{"compound": "AgCuB2S4", "space_group": "I-4", "system": "+2.4% biaxial strain in the (100) plane", "method": "HLE17", "calculated minimum vertical band gap [eV]": 3.064}
{"compound": "AgNi5", "space_group": "Cmmm", "method": "r²SCAN+rVV10", "formation energy per atom [eV per atom]": 0.19}